Q: What does ωB97M-V/SMD//B3LYP-D4 give for the H2SO4-aided reaction of Si(NHSiH3)2F-NHSiH3 (SiN cluster model) with liquid water to break the Si-N bond (microsolvated by 3 additional H2O, c(preassociated etchant) = 1 mol/L, associative path) (remark: this method missed its lab check)?
A: The electronic complexation energy (reactant complex minus separated reactants) is -28.7 kJ mol⁻¹, the ΔEel (separated reactants → INT1 adduct) is -70.1 kJ mol⁻¹, the electronic energy ΔE of the second TS (transfer of H) measured from the separated reactants is -42.3 kJ mol⁻¹, the electronic energy of the second intermediate (adduct) relative to the isolated reactants is -66.8 kJ mol⁻¹, the electronic energy at the third saddle point (forming Si···O bond) with the separated reactants taken as zero is -49.5 kJ mol⁻¹ and the IM3 adduct electronic energy (vs. free reactants) is -97.1 kJ mol⁻¹.